Calculations on As4 Br4 Cd5 Hg3 [P2/m, #10] with r2SCAN+rVV10 yield a mean effective mass m* of the heavier charge carrier of 0.44 m₀.